Simulation summary

| Compound | Space group | System | Method | Remark | Result |
|---|---|---|---|---|---|
| WSi2 | I4/mmm | C11b structure, in compression along [001], other stresses relaxed | DFT (r2SCAN) | past the first instability in r2SCAN | lateral strain ε_lat parallel to [100] at 30% axial shortening 10.9 % |
| a 3-atom Ru cluster on TiN(111), with a full layer of O in the places of the next N | - | lowest form found, unreacted with the surface | RPBE | the same calculation in r2SCAN+rVV10 missed its lab check; rests on an intact structure that is metastable against reacting with the surface; an idealized termination | dissociation energy for loss of one atom as an isolated adatom 1.99 eV |
| one Sb atom on a free-standing 1H-MoS₂ sheet with an isolated Mo vacancy | - | at the transition state for crossing the sheet | r2SCAN+rVV10 | - | distance of the atom from the monolayer mid-plane 1.66 Å; electrons lost by Sb according to Bader charge analysis 1.01 e; atomic moment of antimony by Hirshfeld analysis 0.61 Bohr magnetons; total spin magnetic moment 1 Bohr magnetons; r_min(Sb–S) 2.42 Å; energy penalty for distorting the sheet 1.45 eV |
| F-doped amorphous In-Zn-O (one F_O, In:Zn = 5:1) | - | per-site values, averaged | HISS | a learned potential made the glass; not checked against measurements; some sites trap no further electrons; some of its traps are shallow in r2SCAN, and may ionise in a larger cell | E_CBM - E(+/-) -0.95 eV |
| amorphous In-Zn mixed oxide with a molar In-to-Zn ratio of 2:1 | - | In atom (bonded to 5 O at 2.04 to 2.33 Å), defect-free, melt-quenched sample 1 | LAK on r2SCAN geometries | such values missed their lab check, which had only other elements; a learned potential made the glass | ¹¹⁵In nuclear quadrupole coupling constant (C_Q) -165 MHz |
| gaseous TeMe(SiH3) | - | - | PBE0-D3(BJ) | - | permanent dipole moment 1.17 D; E(HOMO) -6.16 eV; theoretical HOMO–LUMO gap 5.28 eV; zero-point vibrational energy 161.7 kJ mol⁻¹; standard absolute molar entropy, 298 K 338 J/(mol K); ω of the strongest IR band (harmonic) 881 cm-1 |
| copper | Fm-3m | suspended (100)-oriented film, 1.07 nm in thickness,, slab of 6 atomic layers, ordered O adlayer (7.8 atoms/nm²) on the top surface, 300 K, transport along [011] | DFT (r2SCAN) | not checked against measurements | width-normalized ballistic conductance at ΔEF = -0.2 eV 11.9 G₀/nm; width-normalized ballistic conductance at ΔEF = -0.1 eV 12.0 G₀/nm; width-normalized ballistic conductance at ΔEF = +0.1 eV 12.7 G₀/nm; width-normalized ballistic conductance at ΔEF = +0.2 eV 11.4 G₀/nm |
| molybdenum | Im-3m | migration of a substitutional Ta impurity atom into a neighboring V_Mo, jump vector (0.5, 0.5, 0.5) in fractional coordinates, jump length 2.73 Å | r2SCAN + a wind-force scattering model | this method missed its lab check; its sign is often wrong in transition metals | wind effective valence times resistivity, K, with the current parallel to the atomic jump (negative sign for a wind force along the electron flow) 81 micro-ohm cm |
| pristine Ru(0001) | - | reaction Hf(OtBu)4 → Hf(OtBu)3* + OtBu* (Hf(OtBu)4 = tetrakis(tert-butoxo)hafnium) at a full inhibitor layer of ethanol (bound by EtOH → C2H5O* + ½ H2; 5.7 per nm²), less one molecule per cell,, cell footprint 1.57 nm², gas pressure set to 10 Pa | transition-state theory on rev-vdW-DF2//r2SCAN+rVV10 | not checked against measurements; from a constrained structure, not a true saddle; the final products' energy is unknown; the inhibitors move aside, over an unknown barrier; with estimated vibrations | log10 of the site-normalised net rate (s⁻¹) at 150 °C, parallel reactions not considered -39.1; log10 of the site-normalised net rate (s⁻¹) at 250 °C, parallel reactions not considered -32.7; log10 of the site-normalised net rate (s⁻¹) at 350 °C, parallel reactions not considered -28.3 |
| rutile SnO2 | P42/mnm | Zr on Sn's site, neutral, 1e20 defects/cm³ | HSE06 (partly with r2SCAN force constants) + T-matrix and Boltzmann transport | the same calculation in r2SCAN missed its lab check | mean rate of pure mass-difference scattering of phonons by defects at 1.5 THz 0.043 ns⁻¹; mean rate of pure mass-difference scattering of phonons by defects at 2 THz 0.16 ns⁻¹; mean rate of pure mass-difference scattering of phonons by defects at 3 THz 1.2 ns⁻¹; mean rate of pure mass-difference scattering of phonons by defects at 4 THz 7.7 ns⁻¹; mean rate of pure mass-difference scattering of phonons by defects at 6 THz 11 ns⁻¹; mean rate of pure mass-difference scattering of phonons by defects at 8 THz 6.3 ns⁻¹ |
| β-Si3N4(0001) with 6.0 NH2 and 6.0 NH per nm² | - | band of the N-H stretch of hydrogen-bonded NH bonded to two Si (the lower in wavenumber of 2 such; one mode per cell) at the reacting site after the step N-H* + SiH2I2 → N-SiH2I* + HI, 1.5 nm² cell | DFT-PBEsol | such values missed their lab check in r2SCAN+rVV10; the product may have lower forms | band position (harmonic approximation) 2975 cm-1 |
| amorphous SiO2 with 4.1 OH per nm² | - | etch step (*O)2SiF2 + HF(g) → (*O)SiF3 + *OH (HF breaking the Si-O back bond; once the site has reacted with 1 HF), at a site where one Si atom starts bonded to F at 1.57, F at 1.57, O at 1.61, O at 1.61 Å, 1.45 nm² cell | transition-state theory on r2SCAN+rVV10 | this method missed its lab check on barriers; one patch of a glass that a learned potential made; one site of one small amorphous model; the surface is metastable, as it has a lower form | log10 of the rate per empty site in s⁻¹ for gas-phase reactant at 1 Torr crossing the barrier at 250 °C -4.4; log10 of the rate per empty site in s⁻¹ for gas-phase reactant at 1 Torr crossing the barrier at 600 °C -1.7; log10 of the surface reaction rate constant in s⁻¹ at 25 °C, from the adsorbed state -11.1; log10 of the surface reaction rate constant in s⁻¹ at 250 °C, from the adsorbed state -1.0; log10 of the surface reaction rate constant in s⁻¹ at 600 °C, from the adsorbed state 4.4 |
| V_O near the interface of SiO₂ and Si₃N₄, with SiO₂ on top | - | layer: amorphous SiO₂, distance from interface 1: 1.5 Å, bonded atoms: 2 Si | hybrid DFT (HSE06) | one site in one model; shallow levels aren't counted; includes a wider rearrangement of the stack | most stable defect charge state with the Fermi energy at the amorphous Si₃N₄ valence-band edge 2 e; stable charge state at the CBM of amorphous Si₃N₄ 0.00 e |
| HF adsorbed on the clean Nb(110) surface | - | coverage 0.81 per nm², reacted: split into F (on Nb) and H (on Nb), 1 F-H bond opened | rev-vdW-DF2 | the same calculation in r2SCAN+rVV10 missed its lab check; other products may be lower | reactive adsorption energy relative to the gas-phase molecule (negative = exothermic) -2.86 eV |
| gaseous SiH2FCl⁻ | - | doublet, anion of: chlorofluorosilane | ωB97X-D3(BJ) | the ion is at best metastable | Hirshfeld charge on Si 0.04 e; Hirshfeld charge on each H atom -0.12 e; Hirshfeld charge on F -0.32 e; Hirshfeld charge on Cl -0.47 e; Hirshfeld Nα − Nβ for the Si atom 0.69; Hirshfeld spin population on each H atom 0.03 |
| antiparallel BL HfS₂ in the AbC AcB → AbC BaC sliding transition | - | in-plane lattice strained -4% along both axes, site letters run upward, cations lowercase and anions uppercase | r2SCAN+rVV10 | not checked against measurements | ideal interlayer shear strength 262 MPa; monolayer C11^2D 114.1 N/m; monolayer C12^2D 27.3 N/m |
| gas-phase NH₂I fragmenting into NHI and atomic hydrogen | - | - | PBE0-D3(BJ)//ωB97X-D3(BJ) | not checked against measurements | 0 K bond dissociation energy 3.88 eV |
| aqueous oxidation of the Ge-Ge bond of GeH3-GeH3 (a cluster model of germanium) by peracetic acid | - | one-step oxidation pathway at c_etchant = 1 M, model with 3 additional explicit H₂O | r2SCAN-D4/SMD//B3LYP-D4 | this method missed its lab check | Gibbs free energy of the reactant complex relative to the separated reactants at 25 °C 24.5 kJ mol⁻¹; Gibbs energy of the transition state relative to the separated reactants (2 Ge-O bonds form, Ge-Ge breaks and O-O breaks, 25 °C) 96.2 kJ/mol; ΔG of the product complex vs. separated reactants (25 °C) -324.1 kJ mol⁻¹ |
| the gas-phase dissociation InMe(nPr) → InMe + nPr | - | - | PBE0-D3(BJ)//ωB97X-D3(BJ) | not checked against measurements | 0 K bond dissociation energy 0.92 eV |
| wurtzite zinc monoxide | - | Ta at the Zn position (Ta(Zn)), q = +3 | DFT (r2SCAN) | - | Ta displacement from the ideal lattice site 0.07 Å |
| pristine W(100) | - | one impact of a neutral 15 eV He atom, θ = 0° from the surface normal, impact parameters b1 = 1.87 Å and b2 = 1.94 Å (both top-layer W), T_slab = 0 K, depth = 0 at the topmost host atom, negative above | r2SCAN molecular dynamics | one trajectory, not a mean | kinetic energy (KE) of the bombarding particle after 15.4 fs 0.51 eV; kinetic energy (KE) of the bombarding particle after 18.5 fs 8.65 eV; kinetic energy (KE) of the bombarding particle after 24.3 fs 12.78 eV; kinetic energy (KE) of the bombarding particle after 26.9 fs 13.44 eV; kinetic energy (KE) of the bombarding particle after 29.4 fs 13.66 eV; kinetic energy (KE) of the bombarding particle after 34.4 fs 13.77 eV |
| reaction [Zr(OH)₄(H₂O)₂] + C₅H₈O₂ ⇌ [Zr(C₅H₇O₂)(OH)₃(H₂O)] + 2 H₂O in aqueous solution | - | ligand, in any protonation state: acetylacetonate | r2SCAN-D4/SMD//B3LYP-D4 with 12 explicit outer waters | not checked against measurements, and ωB97M-V/SMD's mean absolute error on binding constants is 1.8 log units | logarithmic equilibrium constant log K at 25 °C 9.2 |
| *TaNI₃ + *H → *TaNI₂ + *HI step over N-terminated ε-phase TaN(10-11) | - | - | r2SCAN+rVV10//rev-vdW-DF2 | the same calculation in rev-vdW-DF2 missed its lab check; the barrier may be too low, as DFT didn't follow the whole path; the saddle is mainly another motion than the bond's breaking | activation energy relative to the separately adsorbed reactants 2.75 eV |
| wurtzite-structure ZnO with 50% of its cation sites occupied by Mg | - | (0001) film, +3% biaxial strain, one Zn₂₄Mg₂₄O₄₈ SQS, single-domain | DFT-PBEsol | not checked against measurements | elastic stiffness constant C11 185 GPa; elastic stiffness constant C12 102 GPa; elastic stiffness constant C13 101 GPa; elastic stiffness constant C33 87 GPa; elastic stiffness constant C44 54 GPa |
| amorphous In-Zn oxide (In:Zn = 1:3) | - | Zn atom (neighbours O at 1.89, 1.98, 2.03 and 2.06 Å; H at 1.98 Å; nearest metal Zn at 2.95 Å; 1.98 Å from the defect) at interstitial H (charge 0; as H on metal; nearest metals Zn at 1.8 Å, Zn at 2.0 Å, In at 2.3 Å, In at 3.0 Å and Zn at 3.1 Å) | HSE06 on r2SCAN geometries | a learned potential made the glass; the structure isn't a minimum in HSE06; the isotropic part lacks core polarization; this form is never the stable one in HSE06 | isotropic HFCC of ⁶⁷Zn -33.6 MHz; smallest-magnitude ⁶⁷Zn A-tensor principal component -26.7 MHz; zinc-67 principal hyperfine parameter A of intermediate magnitude -34.8 MHz; ⁶⁷Zn hyperfine principal value (largest in magnitude) -39.4 MHz |
| gas-phase dissociation SiCl3(Me-amd) → SiCl2(Me-amd) + Cl | - | Me-amd: N,N'-dimethylacetamidinato | ωB97M-V//ωB97X-D3(BJ) | not checked against measurements | 0 K bond dissociation energy 4.70 eV |
| Zr_N in free-standing monolayer β-ZrNCl | - | - | rev-vdW-DF2 | depends on the cell's size; the same atoms are lower as another defect; such values missed their lab check | acceptor ionization energy (0/-) 2.62 eV; E_CBM - E(0/-) -0.71 eV; vacuum-referenced (0/-1) charge transition level -4.26 eV |
| amorphous Al2O3 with 7.2 OH per nm² | - | reaction C3H9Si* + H2 → C3H10Si + H* at a full inhibitor layer of (dimethylamino)trimethylsilane (bound by SiMe3(NMe2) + H* → SiC3H9* + C2H7N; 2.7 per nm²), 1.11 nm² cell | r2SCAN+rVV10 | one patch of a glass that a learned potential made; the slab has a lower form | interatomic distance across the newly formed H–O bond in the relaxed product 0.95 Å |
| monoclinic HfO2 | P21/c | interstitial H next to interstitial O, charge -1, C1 symmetry | PBEsol at r2SCAN's lattice | - | bond length r(H–O) in the defect centre 0.982 Å; d(H···O) from the defect H to the closest acceptor it faces 1.921 Å |
| Ir(111), with a quarter layer of O in fcc hollows (2×2) | - | C atom (bonded to H and 2 O) of intact adsorbed HCOOH, coverage 0.98 per nm² | PBEsol ΔSCF on r2SCAN+rVV10 geometries | - | C 1s BE (vs. EF, one-point calibration to experiment) 287.42 eV |
| Ge–Ge bond rupture on HF₂⁻ attack in aqueous medium (germanium represented by the cluster GeHF₂–GeH₃) | - | associative pathway, 3 additional explicit waters, etchant concentration 1 mol/L | ωB97M-V/SMD//B3LYP-D4 | this method missed its lab check; no saddle was found, so a constrained structure stands in for it | ΔEel(separated reactants → TS1, Ge–F formation + H transfer) -25.9 kJ mol⁻¹ |
| InGaZnO₄ (amorphous, quench rate = 3 K/ps) | - | O atom (bonded to 1 Ga and 2 Zn at 1.83 to 1.95 Å) (the higher in coupling of 2 such), defect-free, melt-quenched sample 2 | LAK on r2SCAN geometries | such values missed their lab check; a learned potential made the glass | ¹⁷O quadrupolar coupling constant C_Q 4.69 MHz |